First-principles data

## loss of one H atom from adsorbed CH3CH(CH3)OH to the Ru(0001) surface, leaving CH3C(CH3)OH* and H*, at an oxygen precoverage of 9.8 atoms per nm², 1.02 nm² surface supercell
rev-vdW-DF2 results
remark: this method missed its lab check on clean surfaces' barriers; the barrier may be too high, as the path starts above the reactants' lowest state; the barrier may be too low, as DFT didn't follow the whole path
forward activation barrier from the adsorbed reactant: 1.60 eV
transition-state energy referenced to the vapour-phase reactant: 0.37 eV

## TiI4* → TiI3* + I* on Si-terminated C54-TiSi2(111) with preadsorbed CH3 at 8.8 nm⁻², 1.36 nm² surface supercell
rev-vdW-DF2 results
remark: this method missed its lab check on clean surfaces' barriers; the surface itself rearranges; the layer rearranges into a higher form than its reference, and a lower one may exist; may include a further rebuilding of the surface
forward activation barrier from the adsorbed reactant: 1.40 eV
transition-state energy referenced to the vapour-phase reactant: 0.78 eV

## dissociation of adsorbed AlH(CH3)2 into adsorbed AlH(CH3) and CH3 on the Al/Co-terminated CoAl(110) surface bearing 6.6 Cl atoms per nm², 0.91 nm² surface supercell
RPBE//rev-vdW-DF2 results
remark: the barrier may be too high, as the path starts above the reactants' lowest state; further bonds break past the saddle
forward activation barrier from the adsorbed reactant: 0.59 eV
transition-state energy referenced to the vapour-phase reactant: -0.31 eV

## NH3(ads) → NH2(ads) + H(ads) on Mo(321) at a N(CH3)2 precoverage of 3.6 nm⁻², 1.11 nm² surface supercell
optB88-vdW//rev-vdW-DF2 results
remark: the same calculation in rev-vdW-DF2 missed its lab check on clean surfaces' barriers
forward activation barrier from the adsorbed reactant: 0.68 eV
reverse activation energy relative to the separately adsorbed products: 1.99 eV
E_TS(covered) − E_TS(clean), both relative to the gas phase: 0.47 eV